* bismuth diselenide (10-1) (C2/m) on barium orthoplumbate (001) (I4/mmm): r2SCAN+rVV10 interfacial work of separation 0.70 J m⁻², dipole-induced potential shift at the interface 2.48 eV
* amorphous Ta64Ca16Fe11Au9: r²SCAN (remark: a learned potential made the glass; the density missed its lab check) mean coordination by solid-angle shells 12.263, mean bond length by solid-angle shells 3.033 Å
* Ge0.09Sb0.15Se0.76 glass: HSE (remark: a learned potential made the glass) theoretical band gap E_g excluding band-tail states 2.192 eV
* monolayer molybdenum disulfide supported on iridium(110): r2SCAN+rVV10 vacuum-level shift ΔE_vac upon sheet adsorption 0.024 eV